DFT results

According to revPBE, an ultrathin sheet of WSe2 has an ionization energy of 5.01 eV.
At the GGA-PBE level, an ultrathin sheet of BiSbSe3 shows an ionization energy of 5.53 eV.
At the RPBE level, an ultrathin sheet of PtZrTiS6 (+3% biaxial strain in its plane) shows an ionization energy of 6.31 eV.
At the GGA-PBEsol level, an ultrathin sheet of ZrSSe (remark: doubtful) shows an ionization energy of 5.75 eV.
At the r²SCAN level, an ultrathin sheet of ordered Sn0.5Ge0.5Bi2Te4 (+1.2% biaxial strain in its plane) shows an ionization energy of 5.21 eV.
At the GGA-PBE level, a sheet of GeO shows an ionization energy of 5.46 eV.
At the SCAN level, an ultrathin sheet of PtSe2 (on the lattice of PtS2) shows an ionization energy of 5.44 eV.
According to PW91, an ultrathin sheet of Zr3Cl4F2 (+1.5% uniaxial strain in its plane, at right angles to a shortest lattice vector, other dimensions held) has an ionization energy of 4.10 eV.
At the GGA-PBEsol level, an ultrathin sheet of ordered Sn0.5Ge0.5Te (+4% biaxial strain in its plane) (remark: doubtful) shows an ionization energy of 4.47 eV.
At the GGA-PBEsol level, an ultrathin sheet of HgNiCl4 shows an ionization energy of 6.74 eV.
According to GGA-PBEsol, an ultrathin sheet of ordered AlTe0.5Se0.5 (remark: doubtful) has an ionization energy of 5.22 eV.
At the HSE level, a sheet of HfTiS6 (remark: doubtful) shows an ionization energy of 6.32 eV.
At the GGA-PBEsol level, an ultrathin sheet of Zr3Se5S shows an ionization energy of 5.73 eV.
According to LAK, a sheet of HgZnI4 has an ionization energy of 6.16 eV.
According to GGA-PBEsol, an ultrathin sheet of Bi2Te3 has an ionization energy of 5.42 eV.
At the AM05 level, an ultrathin sheet of ordered W0.5Mo0.5S2 (-1% uniaxial strain along a shortest lattice vector) shows an ionization energy of 5.73 eV.
According to LDA, an ultrathin sheet of GeSb2Se2Te2 (+0.75% uniaxial strain along a shortest lattice vector) (remark: doubtful) has an ionization energy of 6.10 eV.
According to LDA, an ultrathin sheet of PbSn3O4 (-1.2% uniaxial strain along a shortest lattice vector) (remark: doubtful) has an ionization energy of 4.90 eV.
At the LDA level, an ultrathin sheet of Bi3InSe3Te3 shows an ionization energy of 5.84 eV.
According to HSE, a sheet of MoTe2 (-2.4% biaxial strain in its plane) has an ionization energy of 5.12 eV.
According to GGA-PBE, an ultrathin sheet of BP has an ionization energy of 5.12 eV.
According to GGA-PBE, an ultrathin sheet of Bi3SbTe6 (-1.2% uniaxial strain along a shortest lattice vector) has an ionization energy of 5.25 eV.
At the GGA-PBE level, an ultrathin sheet of Hg6Si2O7 (-2.4% uniaxial strain along a shortest lattice vector) shows an ionization energy of 5.58 eV.
At the LDA level, an ultrathin sheet of GeSb2SeTe3 (+3.6% uniaxial strain in its plane, at right angles to a shortest lattice vector, other dimensions held) (remark: doubtful) shows an ionization energy of 5.81 eV.
At the HSEsol level, an ultrathin sheet of ScAlO3 (remark: doubtful) shows an ionization energy of 9.15 eV.
According to r²SCAN, an ultrathin sheet of WS2 has an ionization energy of 5.92 eV.
According to GGA-PBE, an ultrathin sheet of KBr has an ionization energy of 6.04 eV.
At the GGA-PBE level, an ultrathin sheet of NiBr2 (-1% uniaxial strain in its plane, at right angles to a shortest lattice vector) shows an ionization energy of 5.79 eV.
According to GGA-PBE, an ultrathin sheet of Pt3ZnSe4 (remark: doubtful) has an ionization energy of 5.48 eV.
According to GGA-PBE, an ultrathin sheet of ordered SnS0.5Se0.5 (+1.6% uniaxial strain in its plane, at right angles to a shortest lattice vector) has an ionization energy of 4.44 eV.
At the r²SCAN+rVV10 level, an ultrathin sheet of WTe2 shows an ionization energy of 4.88 eV.
At the LDA level, a sheet of GeSb2Te4 (remark: doubtful) shows an ionization energy of 4.72 eV.